Zr6InBi (Pm-3)
functional: PET-MAD-S 1.6 (machine-learned potential)
speed of sound (longitudinal, polycrystalline): 4.468 km s⁻¹
transverse elastic wave velocity in the polycrystal: 2.490 km s⁻¹
Debye temperature from elastic wave velocities: 290.6 K

monoclinic Fe2Y4Cd3 (P2/m), in the unit cell of Mg3Y4Fe2
functional: DFT-PBEsol
speed of sound (longitudinal, polycrystalline): 3.532 km s⁻¹
transverse elastic wave velocity in the polycrystal: 1.922 km s⁻¹
Debye temperature from elastic wave velocities: 223.2 K

CaIn (Pm-3m), on the lattice of CaLi
functional: SevenNet-0 (machine-learned potential)
speed of sound (longitudinal, polycrystalline): 2.874 km s⁻¹
transverse elastic wave velocity in the polycrystal: 1.339 km s⁻¹
Debye temperature from elastic wave velocities: 142.4 K

Co2LiSi (Fm-3m), on the lattice of Co2FeSi
functional: PET-OMat-S (machine-learned potential)
speed of sound (longitudinal, polycrystalline): 6.404 km s⁻¹
transverse elastic wave velocity in the polycrystal: 3.941 km s⁻¹
Debye temperature from elastic wave velocities: 580.6 K

cubic Co2NbMg (Fm-3m)
functional: PET-OMat-S (machine-learned potential)
speed of sound (longitudinal, polycrystalline): 5.920 km s⁻¹
transverse elastic wave velocity in the polycrystal: 3.190 km s⁻¹
Debye temperature from elastic wave velocities: 441.8 K

cubic SnHg3S4 (Pm-3m)
functional: PET-MAD-S 1.6 (machine-learned potential)
speed of sound (longitudinal, polycrystalline): 3.419 km s⁻¹
transverse elastic wave velocity in the polycrystal: 1.550 km s⁻¹
Debye temperature from elastic wave velocities: 186.5 K

monoclinic Co3NiPt2 (C2/m)
functional: DFT (r2SCAN)
speed of sound (longitudinal, polycrystalline): 4.817 km s⁻¹
transverse elastic wave velocity in the polycrystal: 2.443 km s⁻¹
Debye temperature from elastic wave velocities: 351.1 K

orthorhombic CoMo5Ti2 (Pmmm)
functional: DFT-PBEsol
speed of sound (longitudinal, polycrystalline): 6.255 km s⁻¹
transverse elastic wave velocity in the polycrystal: 3.172 km s⁻¹
Debye temperature from elastic wave velocities: 432.3 K